Simulation summary

| crystal | space group | theory | remark | energy relative to the composition-weighted average of Cu2V2O7 and Ni2V2O7 in their C2/c forms [meV/atom] |
|---|---|---|---|---|
| CuNi3V4O14 | P1 | AM05 | doubtful: it includes the strain energy of another functional's geometry | -0.151 |